{"compound": "low-density amorphous InGaZnO4 (4.75 g/cm³)", "system": "O atom (bonded to 1 In and 2 Zn; 3.22 Å from the defect) at an O vacancy (charge 0; the missing O was bonded to 2 In and 1 Ga; nearest metals In at 1.7 Å, Ga at 1.7 Å, In at 1.8 Å, Zn at 3.4 Å and In at 3.8 Å)", "method": "DFT (r2SCAN)", "remark": "such values missed their lab check; a learned potential made the glass", "¹⁷O quadrupole coupling constant (C_Q) [MHz]": 4.31, "EFG tensor asymmetry": 0.38}